Compound, System, Method, Remark, "Zr 3d5/2 core ionization energy (relative to the vacuum level of the surface with no adsorbate, calibrated using one experimental peak) [eV]"
clean (1̄11)-oriented monoclinic ZrO₂ surface, "surface Zr atom (bonded to 6 O, and to Cl of the adsorbate; 1.3 Å below the adsorbate-free surface's top heavy atom; one of 3 alike) beside reacted SiMe2Cl2 (split into C2H6ClSi (on O and Zr) and Cl (on Zr)), surface coverage 0.75 nm⁻²", PBEsol ΔSCF on r²SCAN+rVV10 geometries, "its lab check passed, but had no case like this; its calibration, in a metal, may not carry over; other products may be lower; less sure for a transition metal in a compound", 186.49